Computed values

When Al2TeSe2 (100) (space group #9) is calculated with r2SCAN+rVV10 (remark: may be polar), the surface energy σ is 0.6 J m-2.
When Ga4Ti2Ho (space group #139) is calculated with r²SCAN, the formation enthalpy is -0.6 eV/atom.
We ran HSE on LiAlSe2 (space group Pna21) and found that its HSE06 BTE lattice thermal conductivity κ_L in the best-conducting direction at room temperature is 9.52 W/(m K).
We ran Boltzmann equation in r2SCAN on MgSn2O5 (space group Cmcm) and found that its off-diagonal fraction κ_OD/κ_L at room temperature (BTE, r2SCAN) is 3.15 %, its r2SCAN Boltzmann-transport lattice thermal conductivity anisotropy (highest/lowest direction) at room temperature is 1.17, its minimum over directions of the r2SCAN lattice thermal conductivity (LTC) at room temperature is 10.0 W/(m K), its average relative linewidth ⟨Γ/ω⟩ at room temperature from the r2SCAN phonon Boltzmann equation is 2.27 % and its lattice thermal conductivity (κ_xx + κ_yy + κ_zz)/3 at room temperature (r2SCAN, BTE) is 11.07 W/(m K).
We ran r²SCAN on the (0001) surface of MnGe2Te4 (space group R-3m) and found that its surface energy σ is 0.1 J m-2.
We ran r²SCAN on TiLi11P5 (space group #8) and found that its calculated VBM–CBM gap is 0.8 eV.
We ran r2SCAN+U on ZnCr2O4 (space group Fd-3m) and found that its largest site-resolved magnetic moment is 2.44 μB, its magnetization is 0.00 T and its energy of the lowest non-ferromagnetic order relative to the ferromagnetic state is -25 meV per magnetic atom.
When ilmenite-type NbNaO3 (space group #148) is calculated with DD-RSH-CAM with spin-orbit coupling, the calculated VBM–CBM gap is 7.3 eV. In experiments on NbNaO3 (Pbcm), the band gap is 3.4 eV (approximate typical value).